Computed values

Compound, Space group, Method, Result
ZrV4W, "F-43m, cubic", r2SCAN meta-GGA, shortest V–V distance 2.52 Å; shortest V–W bond length 2.96 Å; shortest Zr–V bond length 2.96 Å
Cr8ZnAl3, "P4/mmm, tetragonal", r2SCAN meta-GGA, shortest Cr–Cr distance 2.51 Å; shortest Cr–Al bond length 2.63 Å; shortest Cr–Zn bond length 2.64 Å
Rb2LiFeAs2, "Ibam, orthorhombic", r2SCAN+rVV10, shortest Fe–As bond length 2.46 Å; shortest Li–As bond length 2.70 Å; shortest Rb–As bond length 3.42 Å
CsLaHgS3, "Cmcm, orthorhombic", r2SCAN+rVV10, shortest Hg–S bond length 2.48 Å; shortest La–S bond length 2.90 Å; shortest Cs–S bond length 3.50 Å
Cs2LaNp3O12, "C2/m, monoclinic", r2SCAN+U, shortest Np–O bond length 1.92 Å; shortest La–O bond length 2.42 Å; shortest Cs–O bond length 3.30 Å
Si2PoSe3, "Cm, monoclinic", r2SCAN+rVV10, shortest Si–Se bond length 2.29 Å; shortest Si–Po bond length 2.60 Å
Sr2LaMg9, "R-3m, rhombohedral", r2SCAN meta-GGA, shortest Mg–Mg distance 3.05 Å; shortest La–Mg bond length 3.62 Å; shortest Sr–Mg bond length 3.64 Å
YbCrF6, R-3, r2SCAN+U, shortest Cr–F bond length 1.91 Å; shortest Yb–F bond length 2.14 Å
V3Mo7, "C2/m, monoclinic", r2SCAN meta-GGA, shortest V–Mo bond length 2.64 Å; shortest Mo–Mo distance 2.67 Å
CaPuCl6, "R-3, rhombohedral", r2SCAN+U, shortest Pu–Cl bond length 2.61 Å; shortest Ca–Cl bond length 2.75 Å
CuNiPtS4, Imma, r2SCAN meta-GGA, shortest Cu–S bond length 2.27 Å; shortest Ni–S bond length 2.31 Å; shortest Pt–S bond length 2.38 Å
Cs2NaLuAt6, Fm-3m, r2SCAN+rVV10, shortest Lu–At bond length 3.03 Å; shortest Na–At bond length 3.14 Å; shortest Cs–At bond length 4.37 Å
CsCoRhF6, "Imma, orthorhombic", r2SCAN+U, shortest Rh–F bond length 1.98 Å; shortest Co–F bond length 1.99 Å; shortest Cs–F bond length 3.13 Å
VZn15, "P-6m2, hexagonal", r2SCAN meta-GGA, shortest Zn–Zn distance 2.66 Å; shortest V–Zn bond length 2.68 Å
La2MgGa6, "P-3m1, trigonal", r2SCAN meta-GGA, shortest Ga–Ga distance 2.66 Å; shortest Mg–Ga bond length 2.80 Å; shortest La–Ga bond length 3.26 Å
Sc3Co2Si3, "Cmcm, orthorhombic", r2SCAN meta-GGA, shortest Co–Si bond length 2.26 Å; shortest Sc–Si bond length 2.71 Å